Computed values

* InCrMoC in P-6m2: DFT (PBEsol) K0 175 GPa
* YNiAuZn3 in R3m: r2SCAN meta-GGA K0 120 GPa
* ZrSc6Sr7O18 in R-3: r2SCAN meta-GGA K0 122 GPa
* MnYO3 in P6_3cm: r2SCAN meta-GGA K0 167 GPa